Simulation summary

formula	symmetry	system	theory	remark	result	observed
rhombohedral GaBAsSb	R3m	-	r²SCAN	without LO-TO splitting	ω$_{max}$(Γ) 611 cm-1	-
orthorhombic Sr$_{2}$PbO$_{3}$	Immm	-	GGA-PBE	-	N(E) within ~0.2 eV of E$_{F}$ 0.141 states/eV per atom	-
cubic Ca$_{3}$NSb	Pm-3m	+1.6% uniaxial deformation along [001], cell otherwise fixed	PET-OMAD-S (machine-learned potential)	-	E$_{strained}$ − E$_{unstrained}$ 2.229 meV per atom; σ (uniaxial, tension positive) 1.974 GPa	-
cubic KMgH$_{3}$	Pm-3m	-	GGA-PBE	-	Poisson's ratio (Voigt–Reuss–Hill average) 0.154; longitudinal sound speed in the polycrystalline material 6.744 km/s; polycrystalline transverse sound velocity 4.314 km/s; θ$_{D}$ from the mean sound velocity 600.9 K	-
Cu2Ge	P4/nmm	-	GGA-PBE	-	average volume per atom 14.1 Å3/atom	-
ZnTe	F-43m	+1% uniaxial strain along [111]	GGA-PBEsol	-	incompressibility 50 GPa	unstrained ZnTe (F-43m): bulk modulus = 52 GPa
AgAl	P-3m1	-	GGA-PBEsol	-	density ρ 6.861 g/cm³; average nearest-neighbor distance ⟨d$_{NN}$⟩ 2.729 Å; unit-cell edge length a 2.918 Å; lattice constant c 8.850 Å; avg. NN distance at the Ag site (12 neighbors) 2.867 Å	-
cubic ordered Mg$_{0.75}$Zn$_{0.25}$O	Pm-3m	ε$_{biax}$ = -3% in the (001) plane	r²SCAN	-	CBM effective mass 0.31 m_e	-